Task: estimate the DFT (r2SCAN) result for a vacancy on the Al sublattice at the Ca-terminated (111) facet of Al2Ca (C15) (top atoms rearranged into the most stable geometry found in the bulk-terminated surface cell) (remark: this method missed its lab check on pure metals' adatoms; uses lower magnetic states in which it wasn't relaxed; this form of the face wouldn't be stable in equilibrium).
Answer: migration barrier 2.54 eV and activation energy for diffusion (formation + migration), stoichiometric crystal at 300 °C 3.95 eV

Q: What does r2SCAN ΔSCF on r2SCAN+rVV10 geometries give for an N atom (bonded to N and 2 C) of gaseous 1,1-dimethylhydrazine (Me2NNH2) (isolated molecule)?
A: The N 1s CEBE (vs. vacuum, calibrated to one measured line) is 405.56 eV, the N 1s core-level shift with respect to N bound to 3 H atoms in gaseous NH3 is 0.04 eV, the initial-state contribution to the nitrogen 1s chemical shift from nitrogen with 3 bonded hydrogen neighbours in NH3 vapour is 1.20 eV and the screening contribution to the N 1s binding energy shift with respect to N bound to 3 H atoms in gaseous NH3 is -1.16 eV.

Q: What does harmonic transition-state theory on r2SCAN+rVV10//rev-vdW-DF2 give for the surface reaction CH3CCH_ads → CH2CCH_ads + H_ads on TiN(100), N/Ti termination (remark: the same calculation in rev-vdW-DF2 missed its lab check on barriers)?
A: The log10 kf(200 °C) in s⁻¹ is 3.6, the log10 kf(300 °C) in s⁻¹ is 5.3, the log10 kf(400 °C) in s⁻¹ is 6.6, the lg(k_rev/s⁻¹) at 300 °C, site-normalised, unit coverages is 2.8 and the log10 of the reactive sticking coefficient at 300 °C is -5.7.

Task: estimate the r2SCAN-D4/SMD//B3LYP-D4 result for the aqueous cleavage of the Si-Si bond of SiH2(OH)-SiH2BH3⁻ (a cluster model of boron-doped silicon) by F⁻ (3 further explicit waters, etchant at 1 mol/L, associative path) (remark: this method missed its lab check; the change with temperature is unreliable; continuum solvation is poor at so high a charge).
Answer: base-10 logarithm of the per-bond Eyring rate in s⁻¹ at 80 °C and an etchant concentration of 1 mol L⁻¹ -5.9

Task: estimate the DFT-PBEsol result for a coherent epitaxial Rh layer on clean c-TaN(100) (remark: the same calculation in r2SCAN+rVV10 missed its lab check on wetting; a layer relaxed to another structure in this method; includes a change of the substrate itself; a form with a torn or sheared substrate is lower; a soft, vacancy-free slab, unlike the real crystal; the slab's layers can slide, which moves energies by 0.2 eV).
Answer: ΔE per atom for adding monolayer 3 from unstrained bulk metal -0.10 eV

Q: What does r2SCAN+rVV10 give for the reaction Si-O + HCl → Si-Cl + H-O of one molecule with one Si-O bond in porous low-k organosilicate glass (SiCOH) with two methyl groups per three Si atoms (simulated as Si27C18O45H54) (before reaction, with the molecule sitting by one 1.63 Å bond chosen for a low TS, where the attacked Si has bonds to 3 O and 1 C, and the leaving O to 2 Si with a bond angle of 144°) (remark: the glass is a bond-switching model)?
A: The net charge on the attacked Si by Bader partitioning is 3.16 e, the Bader charge on the leaving O atom is -1.65 e, the q_Bader(Cl of the molecule) is -0.40 e and the partial charge (Bader) on the transferred H is 0.38 e.

Task: estimate the DFT (r2SCAN) result for interstitial Cl in Ni3Al in Pm-3m (another low site, Cl next to 6 Ni, host Ni displaced off the lattice sites, 1.21 Å from the nearest ideal Ni site) (remark: run without spin, though r2SCAN would give the crystal moments).
Answer: partial charge on chlorine from Bader analysis -0.72 e and Cl Bader volume 12.2 Å³

Q: What does ωB97X-D3(BJ) give for gaseous Ir(hfac)(C2H4)2⁻ (doublet, anion of: bis(ethylene)(hexafluoroacetylacetonato)iridium)?
A: The ZPE is 4.788 eV.

Q: What does RPBE//rev-vdW-DF2 give for Al(N(CH3)2)2(CH3) adsorbed on Al-terminated γ-TiAl(110) (remark: the same calculation in rev-vdW-DF2 missed its lab check)?
A: The adsorption energy (negative values indicate binding) is -1.22 eV and the ΔE_form (ref. Al(s), CH4(g), NH3(g), H2(g)) is 3.70 eV.

Q: What does RPBE ΔSCF on r2SCAN+rVV10 geometries give for an N atom (in C6H18N3Sn; bonded to 2 C and Sn) of reacted Sn(NMe2)4 (split into C6H18N3Sn (on Co and Si) and C2H6N (on Si)) on bare CoSi2(111), ending in a Si-Co-Si trilayer (coverage 0.91 per nm²) (remark: not checked against measurements; other products may be lower; the hole is probably overscreened in this small cell)?
A: The N 1s binding energy shift with respect to N bound to 2 C and one Sn in gas-phase TDMASn after adding the work function of the adsorbate-free surface is -0.03 eV.

Q: What does DFT (r2SCAN) give for an O atom (bonded to 1 In and 3 Zn; 2.97 Å from the defect) at an O vacancy holding one H (charge +1; as H on metal; the missing O was bonded to 2 In and 2 Zn; nearest metals In at 2.1 Å, Zn at 2.2 Å, Zn at 2.6 Å, In at 2.6 Å and Zn at 3.3 Å) in amorphous In-Zn oxide (In:Zn = 2:1) (remark: not checked against measurements; a learned potential made the glass; without the cell's charged background, about 0.2 eV higher per unit of positive charge; with the core hole its sign may differ)?
A: The initial-state O 1s core-level binding energy shift relative to the O average in the defect-free film is -0.22 eV and the initial-state contribution to the O 1s binding energy shift, referenced to the same atom with no defect present is 0.01 eV.

Task: estimate the r2SCAN with half a core hole result for an O atom (neighbours Ga at 1.82 Å (which has 4 O), Zn at 2.04 Å (3 O), In at 2.10 Å (5 O); 2.38 Å from the defect) at an O vacancy (charge +2; the missing O was bonded to 2 In, 1 Ga and 1 Zn; nearest metals Zn at 1.8 Å, Ga at 2.5 Å, In at 2.6 Å, In at 2.7 Å and Zn at 3.5 Å) in amorphous mixed oxide of indium, gallium and zinc in the atomic proportions 4:2:3 (broadened by 1 eV, energy scale aligned to the experimental peak of ZnO) (remark: such values missed their lab check; a learned potential made the glass; the structure isn't a minimum in HSE06).
Answer: X-ray absorption onset E_onset at the O K edge (0.25 Mb criterion) 531.71 eV, O K-edge absorption centroid position in the 528–548 eV window 538.61 eV, location of the 1st of 4 maxima in the O K-edge absorption cross-section 533.3 eV, O K-edge absorption peak energy (2nd of 4 peaks) 535.2 eV, O K-edge absorption peak energy (3rd of 4 peaks) 537.3 eV and O K-edge XAS peak position (4th of 4 peaks) 540.5 eV

Task: estimate the scalar-relativistic r2SCAN result for an isolated neutral Cl–W atom pair (lowest electronic state found, relative to the separated-atom limit) (remark: not checked against measurements; lacks spin-orbit coupling, which matters here).
Answer: pair potential V(r) at r = 1.6 Å 5.816 eV, pair potential V(r) at r = 1.8 Å -0.693 eV and pair potential V(r) at r = 2 Å -3.395 eV

Task: estimate the HSE06 (relaxed in HSE06) result for an O vacancy holding one H in amorphous In-Ga-Zn oxide (In:Ga:Zn = 1:1:4) (mean over sites) (remark: a learned potential made the glass; not checked against measurements; the RPA puts such levels lower in energy; some of its traps are shallow in r2SCAN, and may ionise in a larger cell).
Answer: transition level (+/-) below Ec -0.66 eV and energy separation EC − ET for the +1/-1 transition, each charge state having made any downhill hop -0.72 eV

Task: estimate the r2SCAN+rVV10 result for the etch step (*N)SiF3 + H2O(g) → *NH + SiF3(OH)(g) (H2O breaking the last Si-N back bond; once the site has reacted with 2 HF; the site also has a dative bond to *NH2) on amorphous Si3N4 with 4.3 NH2 and 4.3 NH per nm² (at the Si that starts bonded to F at 1.61, F at 1.61, F at 1.63, N at 1.73 and N at 2.15 Å, whose 1.73 Å bond breaks, 1.16 nm² cell) (remark: not checked against measurements; its edge-sharing tetrahedra may be unusually reactive; one patch of a glass that a learned potential made; one site of one small amorphous model; the surface is metastable, as it has a lower form).
Answer: ΣE(isolated products) − ΣE(isolated reactants) -0.15 eV, reaction energy from separated reactants to adsorbed products -0.82 eV and energy required to desorb the volatile reaction product 0.68 eV

Task: estimate the LAK on r2SCAN geometries result for a Zn atom (bonded to 4 O; 3.41 Å from the defect) at an O vacancy (charge 0; the missing O was bonded to 1 In and 3 Zn; nearest metals In at 1.7 Å, Zn at 1.7 Å, Zn at 1.7 Å, Zn at 2.6 Å and Zn at 3.3 Å) in amorphous In-Zn oxide (In:Zn = 1:1) (remark: such values missed their lab check; a learned potential made the glass).
Answer: C_Q (e²qQ/h) of ⁶⁷Zn -9.4 MHz

Task: estimate the ωB97X-D3(BJ) result for the gas-phase ligand exchange AlH(CH3)2 + AlH(CH3)2 → AlH2(CH3) + Al(CH3)3.
Answer: length of the newly formed Al–H bond in the first product 1.59 Å, Mayer bond order (MBO) of the newly formed Al–H bond in the first product 0.95, Al Hirshfeld charge (first product) 0.52 e, d(Al–C) of the new bond in the second product 1.96 Å, Mayer bond order of the new Al-C bond in the second product 1.05 and Hirshfeld atomic charge of Al in the second reaction product 0.59 e

Q: What does HSE06 on r2SCAN+rVV10 geometries give for antipolar orthorhombic Pbca HfO2 with a cerium cation fraction of 6.25% (in-plane lattice fixed to the polar phase's (001) plane at -2% biaxial strain, most stable orientation of this phase, one Hf30Ce2O64 special quasirandom structure) (remark: not checked against measurements)?
A: The total energy difference with respect to the Pca2_1 ferroelectric film is -48.7 meV per formula unit.

Task: estimate the DFT (r2SCAN) result for V_O near the a-HfO2/a-In3GaZn2O8 interface (0.5 Å into the amorphous In3GaZn2O8 from interface 1, total charge +1, reaction: H in the O vacancy → the vacancy + H on a nearby anion) (remark: one path at one site in one model; the products have a lower arrangement; not checked against measurements).
Answer: reverse activation energy 1.26 eV and ΔE = E_final − E_initial 0.14 eV

Task: estimate the LAK on r2SCAN geometries result for an O atom (neighbours Ga at 1.85 Å (which has 4 O), Ga at 1.86 Å (3 O), Zn at 2.02 Å (4 O); 3.07 Å from the defect) at an O vacancy (charge +1; the missing O was bonded to 3 Ga; nearest metals Ga at 1.7 Å, Ga at 2.7 Å, Ga at 3.2 Å, Zn at 3.3 Å and Zn at 3.4 Å) in amorphous mixed oxide of indium, gallium and zinc in the atomic proportions 1:2:1 (remark: not checked against measurements; a learned potential made the glass; this form is never the stable one in HSE06).
Answer: isotropic component of the ¹⁷O hyperfine tensor -66.9 MHz, ¹⁷O hyperfine coupling Axx (smallest-magnitude principal value) -53.8 MHz, intermediate-magnitude principal component of the oxygen-17 hyperfine interaction -54.1 MHz and largest-magnitude principal component of the oxygen-17 hyperfine interaction -92.7 MHz

Q: What does r2SCAN + harmonic transition-state theory give for an O vacancy in the near-interface region of crystalline monoclinic HfO2(001) on amorphous SiO2 (2.2 Å into the amorphous SiO2 from interface 1, total charge 0, reaction: Si-Si + H2O → Si-OH + H-Si) (remark: one path at one site in one model; a route with other bond changes is lower; an end point may not be fully relaxed; may include a change elsewhere in the stack; only H's modes are counted; no tunnelling; not checked against measurements)?
A: The deuterium kinetic isotope effect (kH/kD) on the forward rate constant at 125 °C is 4.1, the deuterium kinetic isotope effect (kH/kD) on the forward rate constant at 400 °C is 2.5, the KIE (kH/kD) of the reverse reaction at 125 °C is 2.1 and the KIE (kH/kD) of the reverse reaction at 400 °C is 1.7.

Q: What does DFT (r2SCAN) give for an H atom (of a hydroxyl; nearest O at 1.009 and 1.65 Å; its O has In at 2.12 Å (which has 5 O), Zn at 2.24 Å (5 O), In at 2.28 Å (6 O)) at interstitial H (charge +1; as a hydroxyl; nearest metals Zn at 2.5 Å, In at 2.7 Å, In at 2.7 Å, In at 2.7 Å and Zn at 2.9 Å) in amorphous In-Ga-Zn oxide (In:Ga:Zn = 2:1:3) (remark: such values missed their lab check, which had only other elements; a learned potential made the glass; includes a lasting rearrangement of the glass)?
A: The NQCC C_Q for ²H is 0.175 MHz and the electric field gradient asymmetry parameter is 0.06.

Task: estimate the TASK on r2SCAN geometries result for 1.0×10²¹ cm⁻³ Ge-doped SiC (polytype 4H, P63mc, C-site dopant fraction 2.08%) (ordered neutral k-site dopants, 4 Si neighbors, undoped-host lattice (r2SCAN), site sym. 3m, w/o SOC) (remark: not checked against measurements; another form is close in energy, and other methods may prefer it).
Answer: energy shift upon doping of the lowest component of the split valence band maximum -0.306 eV, lowest-sublevel spectral weight of the split valence band edge Ev 43 %, shift of the second-lowest VBM sublevel (doped − undoped) 0.362 eV and spectral weight carried by the second-lowest component of the split valence band maximum 53 %

Q: What does r2SCAN+rVV10 give for Gd-doped tetragonal (P42/nmc) Hf0.5Zr0.5O2 with Gd on 6.25% of cation sites and compensating vacancies on 1.56% of O sites (in-plane lattice fixed to the polar phase's (111) plane at +3% biaxial strain, most stable orientation of this phase, one Hf15Zr15Gd2O63 special quasirandom structure) (remark: the tetragonal cell is distorted, and is tetragonal only on average)?
A: The average effective coordination number of Gd is 7.7, the mean bond distance of Gd to its bonded neighbours is 2.365 Å, the average effective coordination number of Hf is 6.3, the mean bond distance of Hf to its bonded neighbours is 2.126 Å, the average effective coordination number of Zr is 6.5 and the mean bond distance of Zr to its bonded neighbours is 2.157 Å.

Task: estimate the B2GP-PLYP-D3(BJ)//ωB97X-D3(BJ) result for the gas-phase dissociative ionization e⁻ + Ta(OEt)5 → Ta(OEt)4 + OEt⁺ (rearranged) + 2 e⁻ (remark: not checked against measurements).
Answer: 0 K thermochemical threshold energy 10.92 eV

Task: estimate the ωB97M-V//PBE0-D3(BJ) result for the gas-phase reaction Ru(Me-amd)2(CO)2 → RuH(Me-amd)(CO)2 + CH3NC(CH3)NCH2 (Me-amd: N,N'-dimethylacetamidinate) (remark: this method missed its lab check on main-group barriers; the saddle lies below the separated products; a bond opens before this saddle, over an unknown barrier).
Answer: activation enthalpy at 298 K (one step) 126.8 kJ mol⁻¹

Task: estimate the r2SCAN+rVV10 result for polar orthorhombic (Pca21) ZrO2 with Sr on 3.12% of the cation sites and compensating vacancies on 1.56% of the O sites ((111) film at +1% biaxial strain, one quasi-random Zr31SrO63 cell, single domain, axis 1 the long one and 3 along the polarization as counted from fluorite) (remark: not checked against measurements).
Answer: C44 81 GPa, C55 74 GPa and C66 105 GPa

Q: What does r2SCAN with HSE06 band edges give for a magnesium interstitial in rhombohedral AlF3 (remark: a lower state may be missing; the guest may have taken a host atom's site; an unsure finite-size correction; the host's gap may be too narrow; the carriers probably lie mostly on the host's atoms)?
A: The transition level (2+/0) above Ev is 8.29 eV and the transition level (2+/0) below Ec is 2.23 eV.

Task: estimate the transition-state theory on rev-vdW-DF2//r2SCAN+rVV10 result for the reaction [C2H3O2]* + Mo(NtBu)2(NMe2)2 → NMe2* + [C2H3O2]Mo(NtBu)2(NMe2) (Mo(NtBu)2(NMe2)2 = bis(tert-butylimido)bis(dimethylamido)molybdenum) at a full inhibitor layer of acetic acid (bound by AcOH + OH* → C2H3O2* + H2O; 3.4 per nm²), less one molecule per cell, on a-SiO2 with a surface OH coverage of 4.1 per nm² (supercell area 1.45 nm², p_gas = 10 Pa) (remark: not checked against measurements; an unconfirmed saddle; one patch of a glass that a learned potential made; the separated products may be too high; the slab has a lower form; with estimated vibrations).
Answer: log₁₀ of the net reaction rate per surface site (s⁻¹) at 150 °C, side reactions ignored -5.9, log₁₀ of the net reaction rate per surface site (s⁻¹) at 250 °C, side reactions ignored -5.5 and log₁₀ of the net reaction rate per surface site (s⁻¹) at 350 °C, side reactions ignored -5.1

Task: estimate the rev-vdW-DF2 result for a single Cu-for-Nb substitution 0.7 Å under the terminating Si plane of NbSi2(10-12) (remark: this method missed its lab check on pure metals).
Answer: E_sub (Cu replacing Nb, solid Cu and Nb as references) 1.59 eV and segregation energy ΔE_seg referenced to a like site 4.1 Å beneath the surface (negative values favour this site) -1.73 eV

Task: estimate the ωB97M-V/SMD//B3LYP-D4 result for Sn–O bond cleavage in Sn(OH)3-OSn(OH)3 (a cluster model of SnO2) by Cl⁻ in aqueous solution (3 additional explicit water molecules, 1 M etchant, pathway in which the metal first binds the incoming group) (remark: this method missed its lab check; the metal has fewer neighbors than in many solids, so may react far more easily than its film; the metal may hold too few waters; ωB97M-V's barriers on metals are below measured ones; forms with a further bridge, which can be much lower, were left out).
Answer: ΔG‡ component at 25 °C from the electronic energy in vacuum 42.6 kJ mol⁻¹, ΔΔG‡_solv (continuum model, 25 °C) 2.2 kJ mol⁻¹, ZPE contribution to ΔG‡ at 25 °C -0.5 kJ mol⁻¹, thermal enthalpy term ΔH‡_therm of the Gibbs energy of activation at 25 °C -2.1 kJ mol⁻¹ and activation entropy term −TΔS‡ at 25 °C 4.1 kJ mol⁻¹

Task: estimate the r2SCAN+rVV10//rev-vdW-DF2 result for the reaction Rh(EtCp)(chd)* + O* → Rh(cyclo[C(CHCH3)CHCHCHCH])(chd)* + OH* on Rh(211) (chd: 1,3-cyclohexadiene) (remark: this method puts whole depositions too far uphill; the slab's lower magnetic state isn't used).
Answer: surface reaction energy ΔE, each adsorbate in its own cell -1.62 eV